Computed values

crystal; case; theory; remark; result
reaction Al(C2H5)2(MeCp)* → Al(C2H5)(MeCp)* + C2H5* on Al/Sc-terminated Al3Sc(111); -; r²SCAN+rVV10//rev-vdW-DF2; the same calculation in rev-vdW-DF2 missed its lab check; "activation barrier from the adsorbed reactant 0.48 eV; energy of the transition state relative to the gas-phase reactant -1.18 eV"
the reaction CHC(CH)NCH* → CHCCH* + HCN* on Si-terminated CoSi2(111); -; RPBE//rev-vdW-DF2; -; activation barrier from the adsorbed reactant 1.08 eV
CHNH* → CH* + NH* on the Ni/Si-terminated NiSi(010) surface (b < a < c); -; rev-vdW-DF2; this method missed its lab check; activation barrier from the adsorbed reactant 1.34 eV
dissociation of adsorbed NH3 into adsorbed NH2 and an adsorbed H atom on Ni-terminated δ-Ni2Si(100) (axes b < a < c); -; RPBE//rev-vdW-DF2; -; "activation barrier from the adsorbed reactant 1.66 eV; energy of the transition state relative to the gas-phase reactant 0.83 eV"
decomposition of adsorbed Mo(PF2)2(PF3)3 to adsorbed Mo(PF2)(PF3)3 and adsorbed PF2 on the Mo(110) surface; -; RPBE//rev-vdW-DF2; "a bond is so stretched that an adsorbate may be little more than its pieces; the path may not begin at the reactant's pose"; activation barrier from the adsorbed reactant 0.39 eV
elementary step SiClCH2CHCH2* + * → CH2CHCH2* + SiCl* on Si-terminated NiSi2(111); -; r²SCAN+rVV10//rev-vdW-DF2; the same calculation in rev-vdW-DF2 missed its lab check; activation barrier from the adsorbed reactant 0.78 eV
bond-breaking step SiH4* → SiH3* + H* on silicon-precovered rhodium (111), 9.9 Si nm⁻²; 1.01 nm² of surface per periodic cell; rev-vdW-DF2; this method missed its lab check on clean surfaces' barriers; "activation barrier from the adsorbed reactant 0.33 eV; reverse activation barrier from the separately adsorbed products 1.36 eV; energy of the transition state relative to the gas-phase reactant 0.10 eV"
reaction Ir(EtCp)(cod)* → Ir(cod)* + (EtCp)* on Ir(111) precovered with 1.2 (EtCp) per nm²; 1.61 nm² cell, cod: 1,5-cyclooctadiene; r²SCAN+rVV10//rev-vdW-DF2; "the same calculation in rev-vdW-DF2 missed its lab check on clean surfaces' barriers; the barrier may be too high, as the path starts above the reactants' lowest state; the saddle is mainly another motion than the bond's breaking"; activation barrier from the adsorbed reactant 1.32 eV
loss of one H atom from adsorbed CH3C(CH2)NH2 to the Co(0001) surface, leaving CH3C(CH)NH2* and H*; -; optB88-vdW//rev-vdW-DF2; the same calculation in rev-vdW-DF2 missed its lab check; "activation barrier from the adsorbed reactant 0.45 eV; energy of the transition state relative to the gas-phase reactant -0.97 eV"
the reaction chain-C6* → 2 CCC* on Al/Ir-terminated IrAl(110); chain-C6: a chain of bare carbon atoms; r²SCAN+rVV10//rev-vdW-DF2; the same calculation in rev-vdW-DF2 missed its lab check; activation barrier from the adsorbed reactant 1.78 eV
Mo(NH3)Cl* dissociation to Mo(NH3)* and Cl* on the Mo/N termination of β-Mo2N(001); -; optB88-vdW//rev-vdW-DF2; "the same calculation in rev-vdW-DF2 missed its lab check; the top lies below the separated reactants or products"; activation barrier from the adsorbed reactant 0.20 eV
CH3C(CH)N* → CH3C(C)N* + H* on Al/Ni-terminated NiAl(110); -; r²SCAN+rVV10//rev-vdW-DF2; the same calculation in rev-vdW-DF2 missed its lab check; activation barrier from the adsorbed reactant 1.00 eV
reaction Ru(C6H6)* → Ru(cyclo[CCHCHCHCHCH])* + H* on Ru(10-11); -; rev-vdW-DF2; this method missed its lab check; activation barrier from the adsorbed reactant 0.79 eV
the reaction Ti(CH3CH(CH2)CH3)(CH3)Cl2* → Ti(CH3C(CH2)CH3)(CH3)Cl2* + H* on Al-terminated Al3Ti(110); -; RPBE//rev-vdW-DF2; further bonds break past the saddle; activation barrier from the adsorbed reactant 0.92 eV
the reaction CH3C(CH2)CH2* → tmm* + H* on Si-terminated tetragonal MoSi2(112); tmm: trimethylenemethane; RPBE//rev-vdW-DF2; -; activation barrier from the adsorbed reactant 0.86 eV
SiHI* decomposition to SiI* + H* on the Si termination of C49-TiSi2(021) in the a < c < b cell setting; -; optB88-vdW//rev-vdW-DF2; the same calculation in rev-vdW-DF2 missed its lab check; activation barrier from the adsorbed reactant 0.36 eV